When Fe6Co3PdNi2 [P4/mmm] is calculated with DFT (PBEsol), the bulk modulus K is 203 GPa.